Calculated properties

Q: What does DFT (r2SCAN) give for Zr4AlC2S (P-6m2)?
A: The phonon-limited resistivity at 300 K is 27 μΩ cm.